{"formula": "beta-gallia", "sg": "C2/m", "case": "Re_Ga, 6-coordinate Ga site, mean Ga–O bond length 2.00 Å, spin-only moments 1 μB (charge +3) and 2 μB (charge +2)", "xc": "r²SCAN", "generalised configuration coordinate offset ΔQ between the +3 and +2 charge states [amu^½ Å]": 1.96, "largest single-atom relaxation between charge states +3 and +2 [Å]": 0.12}